First-principles data

With RPBE, we obtain for the (112) surface plane of tetragonal As2Ni2Pr (No. 129) (remark: on (112), nearest to Ni) a RPBE energy barrier for CO2 dissociation from the molecularly adsorbed state of 1.31 eV, a DFT-RPBE CO2 dissociation barrier starting from the gas-phase molecule of 0.73 eV, a RPBE energy of CO2 fragments coadsorbed on neighboring sites of 0.18 eV and a transition-state energy E_TS for dissociative adsorption of CO2 with the RPBE functional of 0.73 eV.
Calculations on Ag20Bi3RuF32 (I-4) with r2SCAN (remark: or more) yield a lightest principal electron mass of 50.00 m_0, an electron effective mass in the heaviest direction of 50 m_0 and a largest principal effective mass of holes of 50 m_0.
With HSE06, we obtain for orthorhombic NbS2 (No. 40) a computed energy band gap of 0.34 eV. Experimentally, NbS2 (phase not stated) has a band gap of 0 eV (a metal, no gap).
Calculations on Mg11Ni24SnO36 (Cmmm) with r2SCAN+U yield a mean atomic volume of 9.4 Å³/atom.
With HSE06, as a correction to r2SCAN+rVV10, we obtain for the (0001) surface plane of trigonal BaBi3KNaO13Re (No. 147) an IP_HSE06 of 9.39 eV and an electron affinity χ of the lowest-energy surface calculated with HSE06 of 6.69 eV.
With LDA, we obtain for Cs6Sc8O15 (C2/m) a mean atomic volume of 15.8 Å³/atom.
With the study of a defect (r2SCAN, against HSE06's band edges, with one trapped carrier's self-interaction removed), we obtain for substitutional Ca on the Y site (Ca_Y) in rhombohedral Ba3O9Y4 (No. 146) a defect formation energy at mid-gap under the most favorable growth conditions of -0.29 eV.
With r2SCAN, we obtain for the (210) surface plane of orthorhombic GaIrTb (No. 62) (remark: on (210), nearest to Ir) a dissociative chemisorption energy of CH4 with fragments on neighbouring sites at the r²SCAN level of 0.02 eV.
Calculations on cubic AuInY2 (No. 225) with r2SCAN yield a G of 31 GPa and a tensile modulus of 82 GPa.
Calculations on monoclinic BiLa4O21Rb3Ta4Ti (No. 11) with PBEsol yield a net spin moment of 0.00 Bohr magnetons per atom.
Calculations on cubic Co2GaGe (No. 225) with r2SCAN yield a compression modulus of 183 GPa.
Calculations on the (010) surface plane of orthorhombic CaSn (No. 63) with PBEsol yield a γ_surf of 0.45 J m-2.
Calculations on BaLuHO2 (P1) with r2SCAN yield a computed energy band gap of 3.99 eV.
With HSE06, we obtain for CdZnBe2Te4 (I-4) a computed energy band gap of 2.81 eV.
Calculations on trigonal As3Hf2InS9Sc6 (No. 164) with r2SCAN yield a mean atomic volume of 24.7 Å³/atom.
Calculations on orthorhombic Au3CuHf4 (No. 25) with PBEsol yield a mass density of 15.69 g cm⁻³, a signed distance to the hull of all other phases (positive above) of 105 meV/atom and a DOS at the Fermi level of 0.89 per eV per atom.
With r2SCAN, we obtain for CsTa14Si14N35 (P-3) a mass density of 7.07 g cm⁻³, a signed distance to the hull of all other phases (positive above) of 57 meV/atom, a cohesive energy of 6.63 eV atom⁻¹ and a DOS at the Fermi level of 0.23 per eV per atom.
With r2SCAN, we obtain for trigonal Al2BeC2 (No. 156) a mass density of 3.15 g cm⁻³, a signed distance to the hull of all other phases (positive above) of 116 meV/atom and a cohesive energy of 5.37 eV atom⁻¹.
Calculations on the (120) surface plane of tetragonal Ga2HfO12Sr4W (No. 83) with r2SCAN yield a γ_surf of 1.37 J m-2.
With r2SCAN, we obtain for rhombohedral La6O12V (No. 148) a mass density of 5.98 g cm⁻³, a signed distance to the hull of all other phases (positive above) of 125 meV/atom, a cohesive energy of 6.63 eV atom⁻¹ and a DOS at the Fermi level of 0.63 per eV per atom.
With r2SCAN, we obtain for interstitial H (H_i) in tetragonal AlLiN4SiSn (No. 82) a V(host + one H atom) − V(host) of 9.2 Å3 and a total magnetic moment of the cell with one extra H atom relative to the pristine cell of 0.00 μ_B.
Calculations on Fe3RhPtGa (Imm2) with r2SCAN yield a largest atom-resolved magnetic moment of 3.21 μ_B, a μ_0M_s of 1.43 T, a magnitude of the spin polarisation P at the Fermi energy of 6 % and a ferromagnetic stabilization energy relative to the lowest competing magnetic order of 47 meV per magnetic atom.
With HSE06, we obtain for tetragonal Li2PbS4Zn (No. 82) a computed minimum direct band gap of 2.18 eV.
With the study of adsorption in HSE06+D4 (starting from r2SCAN+rVV10's structures), we obtain for the (101) surface plane of monoclinic Ag2Ga2SeTe3 (No. 5) a ΔE_ads(CO) at the HSE06-D4 level of -0.27 eV.
With r2SCAN, we obtain for tetragonal In2Rh2Sn (No. 116) a mean atomic volume of 19.2 Å³/atom.
Calculations on tetragonal GeIrTe2Zr2 (No. 115) with PBEsol yield a heat of formation of -0.79 eV atom⁻¹.
With r2SCANh, we obtain for Mg16TcAs7N24 (Pm) a heat of formation of -0.60 eV atom⁻¹.
With HSE06, we obtain for TlIn30TcO32 (P4mm) a computed energy band gap of 1.37 eV.
With r2SCAN, we obtain for Mo15N16 (Cm) a compression modulus of 321 GPa.
Calculations on orthorhombic GeTe (No. 62) with HSE06 with spin-orbit coupling yield a computed energy band gap of 0.47 eV. In the lab, GeTe (amorphous) shows an optical gap of 0.7 eV (298 K, Tauc extrapolation, optical absorption).
With r2SCAN, we obtain for PdHf31O64 (Cmm2) a mean atomic volume of 11.2 Å³/atom.
With r2SCAN, we obtain for the (213) surface plane of tetragonal AgBiF4 (No. 141) a γ_surf of 0.38 J m-2.